monoclinic In3 S1 Se2 (Cm), biaxial ε_∥ = +2%, (100) plane; PBE+D3(BJ); orientationally averaged effective hole mass (harmonic average) 0.146 m_e; energy difference ΔE with respect to the unstrained lattice 3.684 meV per atom; mean biaxial stress (tension positive) 1.006 GPa